DFT results

Q: What does PET-OMat-S (machine-learned potential) give for orthorhombic MgPb₂Hg₂Te₅ [Imm2] (remark: without LO-TO splitting)?
A: The highest zone-center phonon frequency is 232 cm⁻¹.

Q: What does DFT (r2SCAN) give for NbTa5Mo6 [Immm] (at 9 GPa)?
A: The lattice constant a is 4.495 Å, the lattice constant b is 6.354 Å, the lattice constant c is 13.49 Å, the density is 13.56 g/cm³, the mean distance to the nearest neighbour is 2.750 Å and the shortest distance from Nb to its first shell of neighbours is 2.750 Å.